Computed values

Compound  Space group  System  Method  Remark  Energy of formation [eV/atom]  measured
Mg3In3SiGe  Pm  1 + 1 superlattice  DFT-PBE  -  0.03  -
monoclinic Na₆ZnAlSn  Cm  (1,1) superlattice  DFT-r2SCAN  doubtful: it includes the strain energy of another functional's geometry  -0.07  -
monoclinic BaSrZrTiO₆  Pm  (1,1) superlattice  DFT-PBEsol  -  -3.28  -
GaSe  -  nanosheet  DFT (LDA)  -  -0.52  -
ScInAlGaO6  R3  2 + 2 superlattice  DFT-PBE  -  -2.44  -
trigonal Zn₄P₂IBr  P3m1  (1,1) superlattice  PET-OMat-S+D3(BJ) (machine-learned potential)  -  -0.38  -
hexagonal LaAg₂  P6/mmm  -  PET-OMat-S (machine-learned potential)  -  -0.31  -
SnSiCS  -  sheet  DFT (LDA)  doubtful: it includes the strain energy of another functional's geometry  0.31  -
cubic AlLaO₃  Pm3̄m  -  DFT-PBEsol  -  -3.40  AlLaO3 (perovskite, R-3c): formation enthalpy = -1801.6 kJ/mol (298 K)
tetragonal Pb₂Sn₂TeSSe₂  P4/mmm  (1,1) superlattice  DFT-PBEsol  -  -0.43  -
monoclinic ZrNbN₂  C2/m  -  PET-OMAD-S (machine-learned potential)  -  -1.64  -
CrFeCN  P3m1  4 + 4 superlattice  BLYP  doubtful: it includes the strain energy of another functional's geometry  -0.09  -
rhombohedral CoPt₂Ni₂  R3m  -  PET-OMat-S (machine-learned potential)  -  -0.02  -
orthorhombic MgZnCd₂O₄  Pmma  (2,2) superlattice  DFT-PBEsol  -  -1.47  -
trigonal Li₂Al₂P₂IBr  P3m1  (2,2) superlattice  DFT-PBE  doubtful: it includes the strain energy of another functional's geometry  -0.20  -
hexagonal CsTaS₃  P6₃mc  -  PET-OMat-S (machine-learned potential)  -  -1.17  -